Q: What does rVV10 give for V₃MoS₅Se₃ in P3m1, no. 156?
A: The density of states N(E) averaged over approximately EF ± 0.4 eV is 0.341 states/eV per atom, the electron spin polarization in an energy window around EF is -36.23 %, the G_VRH is 26.07 GPa, the Young's modulus (Voigt–Reuss–Hill average) is 66.56 GPa, the elastic stiffness coefficient c11 is 160.8 GPa and the elastic stiffness coefficient c12 is 49.93 GPa.

Q: What does optB88-vdW give for NbTaC2 in P4mm?
A: The density of states N(E) averaged over approximately EF ± 0.4 eV is 0.325 states/eV per atom.

Task: estimate the HSE06 result for ScAl in P21/m.
Answer: density of states N(E) averaged over approximately EF ± 0.4 eV 0.742 states/eV per atom and highest Gamma-point phonon wavenumber of the calculated cell 348.8 cm^-1

Task: estimate the r²SCAN+D3(BJ) result for HfZrSeTe3 in Cm.
Answer: density of states N(E) averaged over approximately EF ± 0.4 eV 0.176 states/eV per atom

Q: What does HSE06 give for Sr₂Ir₂GaSi in P4mm, no. 99?
A: The density of states N(E) averaged over approximately EF ± 0.4 eV is 0.410 states/eV per atom.

Q: What does HSE12s give for YNi₂Si₂ in I4/mmm, no. 139?
A: The density of states N(E) averaged over approximately EF ± 0.4 eV is 0.428 states/eV per atom.

Q: What does r2SCAN give for Pt₄AgTi₄Cu in Pmm2, no. 25?
A: The density of states N(E) averaged over approximately EF ± 0.4 eV is 0.862 states/eV per atom and the highest Gamma-point phonon wavenumber of the calculated cell is 278.8 cm^-1.

Q: What does AM05 give for YMn₂SnSi in Cmcm, no. 63?
A: The density of states N(E) averaged over approximately EF ± 0.4 eV is 0.932 states/eV per atom, the electron spin polarization in an energy window around EF is -13.62 % and the largest single-site spin moment (m_max) is 2.786 μB.

Task: estimate the HSE06 result for Co₆CuRuAl₄ in I4mm, no. 107 (remark: doubtful: it relaxed to a cell whose proportions differ from the given one's by over 8%).
Answer: density of states N(E) averaged over approximately EF ± 0.4 eV 0.213 states/eV per atom, electron spin polarization in an energy window around EF 31.11 %, largest single-site spin moment (m_max) 1.875 μB and ΔH_mix relative to Co₃CuAl₂ (P4mm) and Co₃RuAl₂ (P4mm) 2.593 meV per atom

Task: estimate the r2SCAN result for Ta₂WN₃ in R32, no. 155.
Answer: density of states N(E) averaged over approximately EF ± 0.4 eV 0.340 states/eV per atom, G_VRH 215.3 GPa, Young's modulus (Voigt–Reuss–Hill average) 541.6 GPa, highest Gamma-point phonon wavenumber of the calculated cell 579.9 cm^-1, ΔH_mix relative to WN (P6̄m2) and TaN (P6̄m2) -12.62 meV per atom and Hill-averaged Poisson ratio 0.258

Task: estimate the AM05 result for Cd₃HgSb₄As₂P₂ in Cm, no. 8.
Answer: density of states N(E) averaged over approximately EF ± 0.4 eV 0.377 states/eV per atom

Q: What does AM05 give for Y₆AlGaSe₄ in C2/m, no. 12?
A: The density of states N(E) averaged over approximately EF ± 0.4 eV is 0.289 states/eV per atom.

Q: What does rSCAN give for Cd₃HgSb₄As₄ in R3m, no. 160?
A: The density of states N(E) averaged over approximately EF ± 0.4 eV is 0.371 states/eV per atom.

Task: estimate the r2SCAN result for SrCu₃S₃O in Pm, no. 6.
Answer: density of states N(E) averaged over approximately EF ± 0.4 eV 0.306 states/eV per atom and highest Gamma-point phonon wavenumber of the calculated cell 435.4 cm^-1

Task: estimate the HSE06 result for Zr₃PdZn₂ in P4/mmm, no. 123.
Answer: density of states N(E) averaged over approximately EF ± 0.4 eV 0.629 states/eV per atom

Q: What does PBEsol+SOC give for LaEuPo₂ in P4/mmm, no. 123?
A: The density of states N(E) averaged over approximately EF ± 0.4 eV is 1.082 states/eV per atom, the largest single-site spin moment (m_max) is 6.590 μB and the maximum on-site orbital magnetic moment (absolute value) is 0.120 μB.